{"formula": "NbW2CN2", "sg": "P-6m2", "case": "+2.4% uniaxial strain along [0001], other dimensions held", "xc": "DFT-LDA", "mean distance to the nearest neighbour [Å]": 2.196, "shortest distance from Nb to its first shell of neighbours [Å]": 2.243, "longest distance from Nb to its first shell of neighbours [Å]": 2.243}